compound & case & functional & shortest bond from adsorbate O to surface Ru [Å] \\
\hline
atomic O adsorbed on Ru(0001) precovered with 0.6 cymene per nm² & 1.59 nm² cell, cymene: p-cymene & rev-vdW-DF2 & 1.99 \\